HSE06 hybrid DFT gives CaI2O2Sr2 (C2/m, No. 12) a computed direct band gap of 4.508 eV. v2-sregTM gives Al5Mn2V (I4/mmm, No. 139) a D(E) averaged from about 0.2 eV below to about 0.2 eV above E_F of 0.390 states/eV per atom, a spin polarisation of the electronic states near the Fermi level of -36.41 % and a maximum local spin moment of 2.209 Bohr magnetons. MGGAC gives W3Si5C8 (P3m1) a D(E) averaged from about 0.4 eV below to about 0.4 eV above E_F of 0.298 states/eV per atom. HSE06 hybrid DFT predicts that Rb3TcO4 (I-42m) (+1% uniaxial strain along [100]) has a unit cell dimension c of 8.341 angstrom, a density of 4.007 g/cm3, a mean distance to the closest neighbouring atom of 2.183 angstrom, a shortest Rb nearest-neighbour distance of 2.779 angstrom, a longest Rb bond length in the first coordination shell of 2.925 angstrom and a ⟨ε_⊥⟩ of -0.468 %. r2SCAN meta-GGA predicts that Rh8V (I4/mmm, No. 139) (at a pressure of 3 GPa) has a lattice constant a of 8.021 angstrom, a unit cell dimension c of 3.766 angstrom, a density of 11.98 g/cm3, a mean distance to the closest neighbouring atom of 2.624 angstrom, a shortest V nearest-neighbour distance of 2.631 angstrom and a longest V bond length in the first coordination shell of 2.649 angstrom. PET-MAD-S 1.6 (machine-learned potential) predicts that ordered Hf0.5Ti1.5Sn (P-3m1, No. 164) (P-3m1 configuration, 43% heteroatomic pairs) has an atomic volume of 19.0 A^3/atom. SevenNet-l3i5 (machine-learned potential) predicts that Al2Fe2Ir2MnTi (P-4m2, No. 115) has an atomic volume of 13.0 A^3/atom. MS1 gives Bi2H2STe (P-3m1, No. 164) an atomic volume of 19.0 A^3/atom. TASK gives AgCuZnSiS4 (I-4) a computed band-gap energy of 2.31 eV. HISS gives Co4SnU (F-43m, No. 216) (+1.5% uniaxial deformation along [111], cell otherwise fixed) a D(E) averaged from about 0.2 eV below to about 0.2 eV above E_F of 0.475 states/eV per atom, an E_strained − E_unstrained of 3.083 meV atom⁻¹ and a σ (uniaxial, tension positive) of 4.883 GPa. LMBJ gives Na2Se4SnZn (I-42m, No. 121) (at a pressure of 4 GPa) a harmonic average of the effective mass of holes over crystal directions of 0.682 m0. DFT (PBEsol) predicts that Au2PRbSe4 (I222, No. 23) (remark: without LO-TO splitting) has a highest optical phonon frequency at Γ of 409 cm^-1.